Si3Ge (P-4m2) doped with tin to 3.8×10²⁰ cm⁻³ (3.12% of the germanium sites), ordered alloy phase, periodic dopants in the neutral charge state, undoped r2SCAN lattice vectors, spin-orbit effects omitted by LAK on r2SCAN geometries (remark: not checked against measurements) → ΔEV on doping (host-core aligned) 0.018 eV, unfolded spectral weight of the valence band maximum 99 %, atom-projected weight of Sn at the valence band edge EV 2.3 %, ΔEC on doping (host-core aligned) -0.004 eV, band-unfolding weight of the CBM state 99 %, Sn share of the CB edge 1.3 %
Ia-3 phase of In2O3 in which aluminum substitutes for 6.25% of the indium atoms (1.9×10²¹ dopants per cm³), periodic supercell, dopant charge state q = 0, site next to 6 O, undoped r2SCAN cell parameters, site point group -3, SOC not included by DFT (r2SCAN) (remark: not checked against measurements; another form is close in energy, and other methods may prefer it) → ΔEV on doping (host-core aligned) 0.042 eV, unfolded spectral weight of the valence band maximum 88 %, atom-projected weight of Al at the valence band edge EV 0.1 %, ΔEC on doping (host-core aligned) 0.056 eV, band-unfolding weight of the CBM state 100 %, Al share of the CB edge 1.5 %
beta-Ga2O3 (C2/m) containing 3.2×10²¹ zirconium atoms per cubic centimeter in place of 8.33% of its gallium atoms, periodically repeated neutral dopants, site with 6 O neighbors, r2SCAN lattice constants of the pristine host, no SOC by HSE06 on r2SCAN geometries (remark: not checked against measurements) → ΔEV on doping (host-core aligned) -0.147 eV, unfolded spectral weight of the valence band maximum 92 %, atom-projected weight of Zr at the valence band edge EV 0.2 %, ΔEC on doping (host-core aligned) -0.136 eV, band-unfolding weight of the CBM state 91 %, Zr share of the CB edge 2.1 %
4H-SiC (P63mc) with As on 0.781% of the C sites (3.8×10²⁰ cm⁻³), periodic array of neutral dopants, site beside 4 Si (hexagonal), at the undoped r2SCAN lattice, site symmetry 3m, no spin-orbit coupling by DFT (r2SCAN) (remark: not checked against measurements; another form is close in energy, and other methods may prefer it) → ΔEV on doping (host-core aligned) 0.012 eV, unfolded spectral weight of the valence band maximum 98 %, atom-projected weight of As at the valence band edge EV 1.7 %, ΔEC on doping (host-core aligned) -0.053 eV, band-unfolding weight of the CBM state 92 %, As share of the CB edge 1.0 %
GaN (P63mc) with Sn on 6.25% of the Ga sites (2.7×10²¹ cm⁻³), periodic array of neutral dopants, at the undoped r2SCAN lattice, no spin-orbit coupling by DFT (r2SCAN) (remark: not checked against measurements) → ΔEV on doping (host-core aligned) -0.075 eV, unfolded spectral weight of the valence band maximum 96 %, atom-projected weight of Sn at the valence band edge EV 0.7 %, ΔEC on doping (host-core aligned) -0.326 eV, band-unfolding weight of the CBM state 95 %, Sn share of the CB edge 7.0 %
heavily phosphorus-doped 3C-SiC (F-43m, doping concentration 1.8×10²¹ cm⁻³, 3.7% C-site substitution), neutral dopants arranged periodically, fixed undoped r2SCAN cell, without spin-orbit interaction by LAK on r2SCAN geometries (remark: not checked against measurements) → ΔEV on doping (host-core aligned) 0.005 eV, unfolded spectral weight of the valence band maximum 96 %, atom-projected weight of P at the valence band edge EV 6.5 %, ΔEC on doping (host-core aligned) -0.194 eV, band-unfolding weight of the CBM state 98 %, P share of the CB edge 3.8 %
beta-Ga2O3 (C2/m) containing 1.6×10²¹ bromine atoms per cubic centimeter in place of 2.78% of its oxygen atoms, periodic array of neutral dopants, site beside 3 Ga (1 of them tetrahedral), at the undoped r2SCAN lattice, no spin-orbit coupling by HSE06 on r2SCAN geometries (remark: not checked against measurements; forms that distort the whole host were lower) → ΔEV on doping (host-core aligned) 0.163 eV, unfolded spectral weight of the valence band maximum 63 %, atom-projected weight of Br at the valence band edge EV 19 %, ΔEC on doping (host-core aligned) -0.162 eV, band-unfolding weight of the CBM state 96 %, Br share of the CB edge 1.2 %
InGaZnO4 (R3m) with F on 2.78% of the O sites (1.4×10²¹ cm⁻³), crystal with Ga and Zn in separate layers, periodic array of neutral dopants, site beside 1 Ga and 3 Zn, at the undoped r2SCAN lattice, site symmetry m, no spin-orbit coupling by LAK on r2SCAN geometries (remark: not checked against measurements; another form is close in energy, and other methods may prefer it) → ΔEV on doping (host-core aligned) -0.110 eV, unfolded spectral weight of the valence band maximum 86 %, atom-projected weight of F at the valence band edge EV 0.4 %, ΔEC on doping (host-core aligned) -0.075 eV, band-unfolding weight of the CBM state 99 %, F share of the CB edge 0.4 %